DFT results

(0001)-oriented hcp zinc metal surface (P63/mmc, No. 194), slab thickness = 7.2 Å / PBEsol / surface energy σ: 0.5 J m⁻²; vs observed: surface energy = 0.575 J/m² (hcp, single crystal, (0001) face, cleavage)
ordered InTe0.5Se0.375S0.125, freestanding sheet / r2SCAN (remark: doubtful) / ionisation energy: 5.5 eV
rock-salt tantalum(IV) carbide / r2SCAN (remark: doubtful: it includes the strain energy of another functional's geometry) / formation energy per atom: -0.7 eV per atom; vs observed: formation enthalpy = -35 kcal/mol (298 K)
InAl3C3 (P-6m2, No. 187), substitutional thallium impurity at the indium site, 1 out of 4 / r2SCAN (remark: doubtful: it includes the strain energy of another functional's geometry) / substitution energy: 0.6 eV